Calculations on Ge_In (next to 5 Te) in In4SSe2Te3 (Cm) (sublattice concentration 1/12) with DFT-LDA (remark: doubtful: the cells may differ in a second way, such as a distortion that only some of them made, so their differences needn't come from the stated change) yield an electronic DOS in a window of about ±0.4 eV centered on the Fermi energy of 0.316 states/eV per atom. Calculations on the (11-20) face of YScCu2O4 (P-3m1) (8.4 Å thick) with optPBE-vdW yield a calculated min. direct gap of 1.877 eV.